When LuGaO3 (space group P63cm) is calculated with r2SCANh, the formation enthalpy is -3.0 eV atom⁻¹.